[r2SCAN] Zr2TaC2 (131) surface (C2/c): WF = 3.69 eV
[r2SCAN] Sr8Ru15As16 (P-4m2): mass density = 7.21 g/cm3, formation energy ΔE_cp relative to the most competing phases = 16 meV atom⁻¹, atomization energy per atom = 4.73 eV/atom, N(E_F) = 0.38 per eV per atom